{"formula": "normal spinel Al2MgO4", "case": "K_{Al} defect", "xc": "HSE06", "lowest stable charge state [e]": -2}
{"formula": "rhombohedral AlLaO3", "case": "Ga_{La} defect", "xc": "HSE06", "lowest stable charge state [e]": -2}
{"formula": "3R-MoS2", "sg": "R3m, no. 160", "case": "Ir_{Mo} defect", "xc": "DD-RSH-CAM", "remark": "a charge may not be stable", "lowest stable charge state [e]": -2}
{"formula": "orthorhombic Ta3N5", "case": "Pd_{Ta} defect, on the 4c site with 6 N neighbours at a mean 2.08 Å", "xc": "HSE06", "remark": "a lower state may be missing; a further charge may be stable", "lowest stable charge state [e]": -3}
{"formula": "rhombohedral YOF", "case": "Ni_{Y} defect", "xc": "HSE06", "remark": "a further charge may be stable; this method missed its lab check", "lowest stable charge state [e]": -2}
{"formula": "ordered Sc0.125Al0.875N", "sg": "Cm, no. 8", "case": "Ag_{Al} defect, an ordered alloy, on the 2a site with 4 N neighbours at a mean 1.91 Å", "xc": "HSE06", "lowest stable charge state [e]": -2}
{"formula": "rhombohedral Sb2Te3", "sg": "R-3m, no. 166", "case": "W_{i} defect", "xc": "r2SCAN+rVV10 with HSE06 band edges", "remark": "a lower state may be missing; a charge may not be stable; a further charge may be stable; this method missed its lab check", "lowest stable charge state [e]": 0.00}
{"formula": "luzonite Ga3AlAs4", "sg": "P-43m", "case": "Re on Al's site, an ordered alloy", "xc": "DD-RSH-CAM", "lowest stable charge state [e]": -1}
{"formula": "HfSiO4", "sg": "I41/amd", "case": "Ta on Si's site", "xc": "HSE06", "remark": "a charge may not be stable; a further charge may be stable; the carriers may be the host's own; this method missed its lab check", "lowest stable charge state [e]": -5}
{"formula": "Al7BN8", "sg": "Cm, no. 8", "case": "Ru_{i} defect, an ordered alloy", "xc": "DD-RSH-CAM", "remark": "a lower state may be missing; the carriers may be the host's own; a charge may not be stable; this method missed its lab check", "lowest stable charge state [e]": -2}
{"formula": "ZrPbO3", "sg": "Pbam, no. 55", "case": "Ge_{Pb} defect, on the 4g site with 4 O neighbours at a mean 2.50 Å", "xc": "r2SCAN with HSE06 band edges", "remark": "a charge may not be stable", "lowest stable charge state [e]": -2}
{"formula": "InAl7N8", "sg": "Cm", "case": "Ba on In's site, an ordered alloy", "xc": "HSE06", "remark": "not checked against measurements", "lowest stable charge state [e]": -1}